Within DFT (r2SCAN), TiSn9O20 (0 1 0) in C2/m, #12 (5 O termination above TiSn9O10) is found to have an E_surf of 1.32 J/m2.

Within DFT (r2SCAN), Y6In2O (1 1 0) in Fm-3m, #225 (a half layer of Y termination above Y2In2O) is found to have an E_surf of 1.09 J/m2.

Within DFT (r2SCAN), the (100) surface of orthorhombic LaGaO3 in Pnma (ending in O over LaGaO) is found to have an E_surf of 1.35 J/m2.

Within DFT (r2SCAN), ZnAl4O7 (1 0 0) in C2/c, #15 (a half layer of ZnO termination above AlO2) is found to have an E_surf of 1.36 J/m2.